Hf2Ta2InGa (space group P2/c), 2 + 2 superlattice by r2SCAN -> mean distance from Ta to its 10 nearest neighbours 2.959 Å, mean distance from Hf to its 10 nearest neighbours 3.010 Å